compound & symmetry & case & method & remark & workfunction [eV] \\
\hline
As2 Ca1 Ru2 & #139 & (100) face, 6.2 Å thick & PBEsol & - & 4.24 \\
Al3 Cu1 Ti4 & #160 & (11$\bar{2}$0) face, 7.1 Å thick & r2SCAN & - & 3.58 \\
La1 Mg8 & #139 & (110) face, 20.3 Å thick & optB88-vdW & - & 3.45 \\
Zr6FeCo5 & Cmmm & (010) surface, 20.0 Å film & BEEF-vdW & - & 4.08 \\
Zr4NbN4 & I4/m & (100) surface, 3.5 Å film & r2SCAN+D3(BJ)+SOC & - & 2.77 \\
Al2AsBi & I-42d & (110) surface, 6.4 Å film & TPSS & - & 4.78 \\
Au1 In3 & - & (100)-cut slab, thickness ≈ 10 Å & PBEsol & - & 4.03 \\
Nb3V4Sn2 & P-3m1 & (11-20) surface, 4.5 Å film & HSE06 & - & 4.15 \\
Co2NiAl & I-4m2 & (100) surface, 3.6 Å film & HSE06 & doubtful & 4.07 \\
Cu2 Mg1 Sr1 Zn2 & #164 & (11$\bar{2}$0) face, 4.3 Å thick & PBEsol & - & 3.67 \\
Ga2 O1 Ti6 & #225 & (111) face, 4.6 Å thick & SG4 & - & 4.37 \\
Ni1 Pd2 Te6 & #162 & (10$\bar{1}$0) face, 17.9 Å thick & r2SCAN & - & 4.73 \\
Ca1 Ir2 Sc1 Ta1 & #119 & (100) face, 4.3 Å thick & optB88-vdW & - & 3.45 \\
Ag3 O4 & - & (010)-cut slab, about 9 Å thick, with nitrogen in place of the outermost oxygen & PBEsol & - & 5.54 \\
Al1 Co1 Ir1 Ti1 & #99 & (110) face, 4.3 Å thick & HSE03 & - & 4.70 \\
In1 Sr4 Zn1 & - & (110)-cut slab, thickness ≈ 8 Å & PBEsol & - & 2.86 \\